We ran PBEsol on Cu3 Nb1 Ni1 Ti3 [Pmm2] and found that its N(E) within ~0.4 eV of EF is 0.620 states/eV per atom and its mixing energy relative to Ti₄NiCu₃ and Nb₄NiCu₃ in the Pmm2 structure is -13.14 meV atom⁻¹.
We ran rev-vdW-DF2 on a 2D sheet of I3 Nb1 Te1 [P2/c] (2-layer stack) and found that its direction-averaged hole mass mh (harmonic mean) is 1.000 m_0.
When TiNbCN [C2/m] is calculated with r2SCAN, the N(E) within ~0.4 eV of EF is 0.373 states/eV per atom.
We ran r2SCAN on B2 Co5 Ga1 [Immm] (remark: doubtful: it relaxed to a cell whose proportions differ from the given one's by over 8%) and found that its theoretical E_gap is 0.0 eV.
When ordered Mg₀.₅Zn₀.₅Se [Pna2₁] is calculated with PBEsol+U, the theoretical minimum direct band gap is 1.993 eV.
When a (110)-oriented Br6 Cs2 Ta1 surface [Fm-3m] (thickness t = 11.3 Å) is calculated with SOGGA, the electron work function is 3.7 eV.
When neutral uranium on the sodium site in β2-Na₂UF₆ (supercell of 27 atoms) is calculated with PBEsol, the total magnetic moment per cell is 11 μB and the largest atomic spin magnetic moment is 2.278 μB.
When a (001) film of Ag8Zn2Ga (about 12 Å thick (on the ordered crystal's own axes)) is calculated with PBEsol, the electron work function is 4.3 eV.
When a (010)-oriented Ag5 Cu4 surface [Fmm2] (thickness t = 5.9 Å) is calculated with r2SCAN, the electron work function is 4.3 eV.
We ran EV93 on the (110) surface of OsAl [Pm-3m] (12.7 Å film) and found that its N(E) within ~0.2 eV of EF is 0.844 states/eV per atom.
We ran DD-RSH-CAM on a neutral oxygen-site vacancy (site 4 of 4) in Ba2 O9 Sr1 Ti3 [Cmm2] (supercell of 30 atoms) (remark: doubtful: the moment doesn't fit the electron count, so bands are partly filled on this k-mesh) and found that its theoretical largest Eg near the Fermi energy is 2.807 eV, its theoretical electronic gap between occupied and empty levels is 0.000 eV, its total magnetic moment per cell is 1.5 μB and its largest atomic spin magnetic moment is 0.203 μB.
When hexagonal zirconium monoxide is calculated with HSE03+SOC, the N(E) within ~0.4 eV of EF is 0.034 states/eV per atom.